Calculated properties

Ge3SiS8 (space group No. 5), carriers: holes; HSE06 with spin-orbit coupling where it matters, at 300 K; HSE06 hole DOS mass: 1.73 m_0
Cd(ClO4)2 (space group No. 164); HSE06 with spin-orbit coupling where it matters, at 300 K; HSE06 hole DOS mass: 25.15 m_0
Si16BC14N (space group No. 111); HSE06 with spin-orbit coupling where it matters, at 300 K; HSE06 hole DOS mass: 2.80 m_0
Ge3SiO8 (space group No. 65), carriers: holes; HSE06 with spin-orbit coupling where it matters, at 300 K; HSE06 hole DOS mass: 1.33 m_0
Tl6Ge2O7 (space group No. 147); HSE06 hybrid DFT; HSE06 hole DOS mass: 1.85 m_0; n-type DOS effective mass md* at the HSE06 level: 0.44 m_0; HSE06 hole complexity factor: 2.1; smallest principal hole effective mass (HSE06): 0.80 m_0; largest principal hole effective mass (HSE06): 7.66 m_0; HSE06 minimum direct VB1–VB2 splitting near the VBM: 0.54 eV
LiRhO2 (space group No. 141), carriers: holes; HSE06 with spin-orbit coupling where it matters, at 300 K; HSE06 hole DOS mass: 5.13 m_0
KAu (space group No. 225); HSE06 with spin-orbit coupling where it matters, at 300 K; HSE06 hole DOS mass: 12.21 m_0
RhSCl (space group P-3m1); HSE06 with spin-orbit coupling where it matters, at 300 K; HSE06 hole DOS mass: 1.57 m_0
Y2Cr2O7 (space group No. 88); HSE06 with spin-orbit coupling where it matters, at 300 K (remark: without spin-orbit coupling); HSE06 hole DOS mass: 7.77 m_0
Cd3InGa2As3S3 (space group No. 25), carriers: holes; HSE06 with spin-orbit coupling where it matters, at 300 K; HSE06 hole DOS mass: 0.78 m_0
Sr3AgHClF3 (space group No. 44); HSE06 with spin-orbit coupling where it matters, at 300 K; HSE06 hole DOS mass: 1.31 m_0
Be2(NH3)B4N4F4 (space group No. 143); HSE06 with spin-orbit coupling where it matters, at 300 K; HSE06 hole DOS mass: 3.26 m_0
chalcopyrite ZnSnP2 (space group I-42d); HSE06 hybrid DFT; HSE06 hole DOS mass: 0.76 m_0; n-type DOS effective mass md* at the HSE06 level: 0.11 m_0; HSE06 hole complexity factor: 1.9; smallest principal hole effective mass (HSE06): 0.47 m_0; largest principal hole effective mass (HSE06): 0.51 m_0; HSE06 minimum direct VB1–VB2 splitting near the VBM: 0.01 eV
Ag3HgVO4 (space group No. 1); HSE06 with spin-orbit coupling where it matters, at 300 K; HSE06 hole DOS mass: 1.03 m_0
Cs2KBiF6 (space group Fm-3m); HSE06 with spin-orbit coupling where it matters, at 300 K; HSE06 hole DOS mass: 6.93 m_0
AlSi2P (space group No. 160); HSE06 with spin-orbit coupling where it matters, at 300 K; HSE06 hole DOS mass: 1.04 m_0
Mg2HgTe3 (space group No. 119); HSE06 with spin-orbit coupling where it matters, at 300 K; HSE06 hole DOS mass: 0.78 m_0; n-type DOS effective mass md* at the HSE06 level: 0.15 m_0
Sr3Fe2O5Cl2 (space group No. 139), carriers: holes; HSE06 with spin-orbit coupling where it matters, at 300 K (remark: without spin-orbit coupling); HSE06 hole DOS mass: 4.22 m_0
rock-salt SnTe (space group Fm-3m); HSE06 with spin-orbit coupling where it matters, at 300 K; HSE06 hole DOS mass: 0.11 m_0
MgZn2As2 (space group No. 164); HSE06 with spin-orbit coupling where it matters, at 300 K; HSE06 hole DOS mass: 0.65 m_0
AuAlTe2 (space group I-42d), carriers: holes; HSE06 with spin-orbit coupling where it matters, at 300 K; HSE06 hole DOS mass: 0.33 m_0
Sr3AgHBrF3 (space group No. 44); HSE06 with spin-orbit coupling where it matters, at 300 K; HSE06 hole DOS mass: 1.51 m_0
Hg3V2O6 (space group No. 2); HSE06 with spin-orbit coupling where it matters, at 300 K; HSE06 hole DOS mass: 0.85 m_0
Cu2Ga2SeS3 (space group No. 5); HSE06 with spin-orbit coupling where it matters, at 300 K; HSE06 hole DOS mass: 0.77 m_0